First-principles data

crystal & symmetry & system & functional & phonon resistivity ρ$_{ph}$ perpendicular to c at room temperature [μΩ cm] & ρ$_c$ (phonon-limited, 300 K) [μΩ cm] & e-ph coupling constant & electronic mean free path at room temperature [nm] \\
\hline
HfGaS & P4/nmm & - & r2SCAN & 16.09 & 271.6 & 0.502 & 8.449 \\
BaInMgPt$_2$ & I-4m2, no. 119 & fixed BaMgPt$_2$Al cell & PBEsol & 15.65 & 17.15 & 0.340 & 9.330 \\
Ga$_5$ScZn & P4/mmm, no. 123 & - & r2SCAN & 21.70 & 24.58 & 0.779 & 5.737 \\
ordered ZrNiGe$_{0.5}$Si$_{0.5}$ & P4mm, no. 99 & fixed Nb$_2$Ni$_2$GeSi cell & PBEsol & 25.31 & 27.57 & 0.204 & 9.023 \\
BaAuGa2Si & I4mm & - & r2SCAN & 24.44 & 53.62 & 0.580 & 6.558 \\
NbPt2Zn3 & P4/mmm & on the lattice of NbNi2Zn3 & r2SCAN & 7.310 & 9.910 & 0.223 & 24.28 \\
CoGa$_5$Hf & P4/mmm, no. 123 & - & PBEsol & 12.29 & 35.71 & 0.367 & 8.562 \\
AlCuPt$_2$ & P4/mmm, no. 123 & - & r2SCAN & 12.26 & 8.943 & 0.170 & 19.70 \\